First-principles data

formula	space group	theory	result
Mg₄Pt₂Au	R3̄m	r2SCAN	interband part of Im ε(ω) at a photon energy of 0.5 eV 36; interband part of Im ε(ω) at a photon energy of 0.75 eV 37; interband part of Im ε(ω) at a photon energy of 1 eV 40; interband part of Im ε(ω) at a photon energy of 1.25 eV 37; interband part of Im ε(ω) at a photon energy of 1.5 eV 32; interband part of Im ε(ω) at a photon energy of 2 eV 16
BaPd₃As	P4/nmm	r2SCAN	interband part of Im ε(ω) at a photon energy of 0.5 eV 37; interband part of Im ε(ω) at a photon energy of 0.75 eV 19; interband part of Im ε(ω) at a photon energy of 1 eV 14; interband part of Im ε(ω) at a photon energy of 1.25 eV 15; interband part of Im ε(ω) at a photon energy of 1.5 eV 18; interband part of Im ε(ω) at a photon energy of 2 eV 18
Sr₂PdPt₃Ge₄	P4̄m2	r2SCAN	interband part of Im ε(ω) at a photon energy of 0.5 eV 52; interband part of Im ε(ω) at a photon energy of 0.75 eV 50; interband part of Im ε(ω) at a photon energy of 1 eV 48; interband part of Im ε(ω) at a photon energy of 1.25 eV 27; interband part of Im ε(ω) at a photon energy of 1.5 eV 23; interband part of Im ε(ω) at a photon energy of 2 eV 12
BaRh₂SnP	I4mm	r2SCAN	interband part of Im ε(ω) at a photon energy of 3 eV 12; interband part of Im ε(ω) at a photon energy of 5 eV 5.6